Calculated properties

Calculations on monoclinic Sc6BiP2S3 (space group C2/m) with r2SCAN yield a lightness in the CIE L*a*b* color space of 64, an a* coordinate in CIELAB color space of 0.00, a b* (CIELAB color) of -2 and a CIELAB chroma C* of 2.

With r2SCAN, we obtain for Zr4IrAl (space group I422) a C11 of 178 GPa, a C12 of 116 GPa, a C13 of 97.6 GPa, a C33 of 173 GPa, a C44 of 43.7 GPa and a C66 of 23.1 GPa.

Calculations on orthorhombic Pd5PtAl6 intermetallic (space group Immm) with r2SCAN yield a dip position in the reflection spectrum of 510 nm and a reflectivity at the bottom of the spectral dip of 24 %.

Calculations on hexagonal CaMg6Zn6 intermetallic (space group P6/mmm) with r2SCAN yield a lightness in the CIE L*a*b* color space of 91, an a* coordinate in CIELAB color space of -1, a b* (CIELAB color) of -1 and a CIELAB chroma C* of 1.

With r2SCAN, we obtain for hexagonal ReOs3 intermetallic (space group P63/mmc) an average volume of rhenium atoms by Bader partitioning of 13.2 Å3 and an average volume of osmium atoms by Bader partitioning of 14.5 Å3.

With r2SCAN+U, we obtain for orthorhombic francium plutonium chloride FrPu2Cl7 (space group Cmmm) a shortest Pu–Cl distance of 2.74 Å and a shortest Fr–Cl distance of 3.76 Å.

Calculations on hexagonal Sc3Co2IrSn3 intermetallic (space group P-62m) with r2SCAN yield a density of states at the Fermi level of 0.44 per eV per atom.

Calculations on tetragonal CoAs2O4 (space group P42/m) with r2SCAN+U yield a compression modulus of 66 GPa.